Within PET-MAD-S 1.6 (machine-learned potential), Te2 Y1 (P4/nmm) is found to have a cell volume per atom of 29 Å3/atom.
Within r2SCAN, InGaS2 (I4/mcm) is found to have a cell volume per atom of 23 Å3/atom.
Br1 H1 Sn1 Te1 (R3m) was studied in r2SCAN+D3(BJ), where its cell volume per atom equals 23 Å3/atom.
Within SevenNet-l3i5 (machine-learned potential), Ca6SiGeO2 (Imm2) (at 2 GPa) is found to have a cell volume per atom of 21 Å3/atom.